Simulation summary

ordered ZnS0.25Te0.75 in R3m, phosphorus incorporated on the tellurium sublattice (P_Te) (site 2 of 3), substituted fraction x = 1/12
functional: r2SCAN+D3(BJ)
calculated maximum bandgap in the neighbourhood of the Fermi energy: 1.118 eV
calculated electronic gap between occupied and empty levels: 0.000 eV

chalcopyrite-type ZnGeP2, beryllium incorporated on the germanium sublattice (Be_Ge), substituted fraction x = 1/10
functional: DFT-HSE06
calculated maximum bandgap in the neighbourhood of the Fermi energy: 1.799 eV
calculated electronic gap between occupied and empty levels: 0.000 eV
measured: undoped ZnGeP2 (I-42d): band gap = 2.2 eV

β-TaNO in P21/c
functional: DFT-HSE06
calculated maximum bandgap in the neighbourhood of the Fermi energy: 3.115 eV
calculated electronic gap between occupied and empty levels: 3.115 eV
measured: band gap = 2.5 eV

ZrSn4S4Se6 in P3m1, neutral Se vacancy (site 5 of 6), 45-atom cell
functional: r2SCAN+D3(BJ)
remark: doubtful: the moment doesn't fit the electron count, so bands are partly filled on this k-mesh
calculated maximum bandgap in the neighbourhood of the Fermi energy: 0.435 eV
calculated electronic gap between occupied and empty levels: 0.000 eV

ordered In0.2Al0.8P0.8Sb0.2 in R3m
functional: DFT-HSE06
calculated maximum bandgap in the neighbourhood of the Fermi energy: 0.924 eV
calculated electronic gap between occupied and empty levels: 0.924 eV

B-Ta2O5 in C2/c
functional: DFT-HSE06
calculated maximum bandgap in the neighbourhood of the Fermi energy: 4.670 eV
calculated electronic gap between occupied and empty levels: 4.670 eV
measured: Ta2O5 (phase not stated): band gap = 4.2 eV (300 K)

orthorhombic ZnGeN2 in Pna21
functional: DFT-HSE06
calculated maximum bandgap in the neighbourhood of the Fermi energy: 3.277 eV
calculated electronic gap between occupied and empty levels: 3.277 eV
measured: band gap = 3.4 eV (photoluminescence)

beryllium oxide (BeO) in Pm-3n
functional: PBE0
calculated maximum bandgap in the neighbourhood of the Fermi energy: 7.815 eV
calculated electronic gap between occupied and empty levels: 7.815 eV
measured: BeO (P63mc): band gap = 10.6 eV